Calculated properties

Q: What does AM05 give for TiZrMg4O8 (P-1, no. 2) (remark: doubtful: it includes the strain energy of another functional's geometry)?
A: The enthalpy of mixing ΔH_mix from the C2/m end members Mg2ZrO4 and Mg2TiO4 is 8.126 meV atom⁻¹.